Calculated properties

La4BiTe3(100) surface (I4/mmm) by r²SCAN → workfunction 2.86 eV